First-principles data

Crystal  Symmetry  System  Method  Remark  Result
cubic AgNbO3  -  positive charge carriers (holes)  r2SCAN+SOC  -  maximum power factor per unit relaxation time (PF/τ) at 300 K 31 ×10¹⁰ W/(m K² s); maximum power factor per unit relaxation time (PF/τ) at 600 K 68 ×10¹⁰ W/(m K² s); maximum power factor per unit relaxation time (PF/τ) at 900 K 78 ×10¹⁰ W/(m K² s)
paralaurionite (Pb(OH)Cl)  -  n-type carriers  HSE06+SOC  -  maximum power factor per unit relaxation time (PF/τ) at 300 K 6.7 ×10¹⁰ W/(m K² s); maximum power factor per unit relaxation time (PF/τ) at 600 K 16 ×10¹⁰ W/(m K² s); maximum power factor per unit relaxation time (PF/τ) at 900 K 24 ×10¹⁰ W/(m K² s)
CaCuScSeS2  Cmcm  n-type carriers  HSE06+SOC  -  maximum power factor per unit relaxation time (PF/τ) at 300 K 5.1 ×10¹⁰ W/(m K² s); maximum power factor per unit relaxation time (PF/τ) at 600 K 15 ×10¹⁰ W/(m K² s); maximum power factor per unit relaxation time (PF/τ) at 900 K 28 ×10¹⁰ W/(m K² s)
BaMg3Sn2  C2/m  n-type carriers  r2SCAN+SOC  The undoped crystal's own electrons and holes change the coefficient by 10 μV/K or more up to 10²¹ per cm³ at 300 K, up to 10²¹ at 600 K and up to 10²¹ at 900 K, and the second set's often at heavier doping and lower temperature too. Those values, of which some even have their sign reversed, hang on the overlap, and on giving electrons and holes the same relaxation time. r2SCAN can close a real gap. HSE06 gives these bands no gap  maximum power factor per unit relaxation time (PF/τ) at 300 K 0.0084 ×10¹⁰ W/(m K² s); maximum power factor per unit relaxation time (PF/τ) at 600 K 0.065 ×10¹⁰ W/(m K² s); maximum power factor per unit relaxation time (PF/τ) at 900 K 0.17 ×10¹⁰ W/(m K² s)
alpha-lithium amidoborane (LiBNH5)  -  positive charge carriers (holes)  HSE06+SOC  -  maximum power factor per unit relaxation time (PF/τ) at 300 K 19 ×10¹⁰ W/(m K² s); maximum power factor per unit relaxation time (PF/τ) at 600 K 32 ×10¹⁰ W/(m K² s); maximum power factor per unit relaxation time (PF/τ) at 900 K 41 ×10¹⁰ W/(m K² s)
Ga5P3Se3  Pmm2  positive charge carriers (holes)  HSE06+SOC  -  maximum power factor per unit relaxation time (PF/τ) at 300 K 6.5 ×10¹⁰ W/(m K² s); maximum power factor per unit relaxation time (PF/τ) at 600 K 12 ×10¹⁰ W/(m K² s); maximum power factor per unit relaxation time (PF/τ) at 900 K 18 ×10¹⁰ W/(m K² s)
Zn5In2S8  I-4m2  positive charge carriers (holes)  HSE06+SOC  -  maximum power factor per unit relaxation time (PF/τ) at 300 K 17 ×10¹⁰ W/(m K² s); maximum power factor per unit relaxation time (PF/τ) at 600 K 39 ×10¹⁰ W/(m K² s); maximum power factor per unit relaxation time (PF/τ) at 900 K 49 ×10¹⁰ W/(m K² s)
Cs2S2  Immm  n-type carriers  HSE06+SOC  -  maximum power factor per unit relaxation time (PF/τ) at 300 K 6.5 ×10¹⁰ W/(m K² s); maximum power factor per unit relaxation time (PF/τ) at 600 K 17 ×10¹⁰ W/(m K² s); maximum power factor per unit relaxation time (PF/τ) at 900 K 28 ×10¹⁰ W/(m K² s)
Ag2Bi2O2SeS  P4mm  positive charge carriers (holes)  HSE06+SOC  -  max. power factor/τ (Seebeck magnitude ≥ 100 μV/K, T = 300 K) 17 ×10¹⁰ W/(m K² s)
Zn2SiO5  Imm2  n-type carriers  HSE06+SOC  -  maximum power factor per unit relaxation time (PF/τ) at 300 K 3.0 ×10¹⁰ W/(m K² s); maximum power factor per unit relaxation time (PF/τ) at 600 K 8.2 ×10¹⁰ W/(m K² s); maximum power factor per unit relaxation time (PF/τ) at 900 K 15 ×10¹⁰ W/(m K² s)
LuBi2O4Cl  P4/mmm  n-type carriers  HSE06+SOC  -  maximum power factor per unit relaxation time (PF/τ) at 300 K 2.4 ×10¹⁰ W/(m K² s); maximum power factor per unit relaxation time (PF/τ) at 600 K 6.5 ×10¹⁰ W/(m K² s); maximum power factor per unit relaxation time (PF/τ) at 900 K 12 ×10¹⁰ W/(m K² s)
Na4TeO5  P-1  electrons  HSE06+SOC  -  maximum power factor per unit relaxation time (PF/τ) at 300 K 2.8 ×10¹⁰ W/(m K² s); maximum power factor per unit relaxation time (PF/τ) at 600 K 7.6 ×10¹⁰ W/(m K² s); maximum power factor per unit relaxation time (PF/τ) at 900 K 13 ×10¹⁰ W/(m K² s)